monoclinic Nb6Mo5Al (C2/m, #12), niobium-site zirconium (ZrNb) (next to 2 Al, 6 Mo and 6 Nb), sublattice concentration 1/12 / DFT-LDA (remark: doubtful: it includes the strain energy of another functional's geometry) / substitution energy 0.12 eV
tetragonal Au2In2SnSb (P-4m2, #115), antimony-site germanium (GeSb), sublattice concentration 1/4 / DFT-LDA (remark: doubtful: it includes the strain energy of another functional's geometry) / substitution energy 0.04 eV
tetragonal Cs2OsCl5Br (I4mm, #107), bromine-site sulfur (SBr), sublattice concentration 1/4 / PET-OMat-S (machine-learned potential) / substitution energy 1.00 eV
monoclinic Ti5CuSb2 (C2/c, #15), copper-site zinc (ZnCu), sublattice concentration 1/4 / DFT-LDA (remark: doubtful: it includes the strain energy of another functional's geometry) / substitution energy -0.48 eV
trigonal ordered Si0.5Ge0.25Sn0.25 (P-3m1, #164), germanium-site bismuth (BiGe), sublattice concentration 1/8 / HSE06 hybrid DFT (remark: doubtful: it includes the strain energy of another functional's geometry) / substitution energy 1.30 eV
rhombohedral BaIrIn2 (R3m, #160), indium-site zinc (ZnIn) (site 2 of 2), sublattice concentration 1/16 / DFT (PBEsol) / substitution energy 0.32 eV
monoclinic Ag2SnTe3 (Cc, #9), tellurium-site selenium (SeTe) (site 3 of 3), sublattice concentration 1/18 / DFT (PBEsol) / substitution energy -0.18 eV
rhombohedral BaMgPdAl (R3m, #160), aluminum-site lead (PbAl), sublattice concentration 1/8 / PET-OMAD-S (machine-learned potential) / substitution energy -0.06 eV
hexagonal diamond Si, gold on a lattice site (AuSi), sublattice concentration 1/48 / HSE06 hybrid DFT / substitution energy 1.97 eV
alpha-CuInSe2, indium-site lithium (LiIn), sublattice concentration 1/10 / r2SCAN+rVV10 / substitution energy -0.23 eV
orthorhombic RbKAuAs (Ama2, #40), gold-site cadmium (CdAu), sublattice concentration 1/8 / r2SCAN meta-GGA (remark: doubtful) / substitution energy 1.22 eV
cubic Na3TeF (Pm-3m, #221), tellurium-site sulfur (STe), sublattice concentration 1/8 / PBEsol+D3(BJ) / substitution energy -0.45 eV
tetragonal Sr2Cu4GeP3 (P-4m2, #115), phosphorus-site arsenic (AsP) (4-fold site), sublattice concentration 1/12 / DFT-LDA (remark: doubtful: it includes the strain energy of another functional's geometry) / substitution energy 0.09 eV
Pt2Al3 (P-3m1), In substituting for Al (6-fold site), 1 in 27 / BEEF-vdW / substitution energy 1.44 eV
tetragonal MgPt5Ga (P4/mmm, #123), gallium-site indium (InGa), sublattice concentration 1/4 / DFT (PBEsol) / substitution energy 1.05 eV
rhombohedral Ca2Ni6GeC (R-3m, #166), nickel-site silver (AgNi), sublattice concentration 1/24 / DFT (PBEsol) / substitution energy 1.08 eV